Simulation summary

Compound & System & Functional & Remark & Result \\
\hline
hydroxylated bixbyite In2O3(111), with 3.4 bridging OH per nm² & reaction O-In(NMe2)2* + H2O → O-In(NMe2)(OH)* + HNMe2 (co-reactant's ligand exchange; following O-H* + In(NMe2)3 → O-In(NMe2)2* + HNMe2; the grafted In is bonded to two O of the surface), 1.78 nm² cell & r2SCAN+rVV10 & - & bond distance of the new In-O bond in the product state 2.04 Å; bond distance of the new H-O bond in the product state 0.99 Å \\
Hf0.5Zr0.5O2:Sc,W (6.25 and 3.12 cat%, respectively) in the monoclinic P21/c phase & unstressed, disorder represented by a single Zr15Hf14Sc2WO64 quasirandom cell & HSE06 on r2SCAN+rVV10 geometries & not checked against measurements & HOMO offset relative to the polar orthorhombic Pca2_1 phase, with levels aligned at the anions 0.02 eV; conduction-band offset relative to the polar Pca21 phase (anion-aligned) -0.12 eV \\
V_O defect in the vicinity of the interface between Al2O3 and the As-terminated (001) surface of In0.5Ga0.5As & located 5.2 Å into the amorphous Al2O3 film from interface 1, the upper As-terminated (001) In0.5Ga0.5As surface & r²SCAN & one site in one model; one charge is only metastable; the glass itself may hold the carrier; a lower structure may be missing; the same calculation in HSE06 missed its lab check & +2/+1 trap level above the In0.5Ga0.5As valence band edge 0.75 eV; +2/0 trap level above the In0.5Ga0.5As valence band edge 0.69 eV \\
amorphous multicomponent oxide with In, Ga and Zn cations in a mole ratio of 5:1:6 & Zn atom (bonded to 4 O at 1.90 to 1.98 Å), undefected host, quenched structure no. 6 & r2SCAN with semicore states & such values missed their lab check; a learned potential made the glass & QCC C_Q for Zn-67 18.3 MHz \\